Simulation summary

rev-vdW-DF2 predicts that rhombohedral BaGe2I6 (R-3m, no. 166) (remark: doubtful: it includes the strain energy of another functional's geometry) has a heat of formation of -1.09 eV per atom.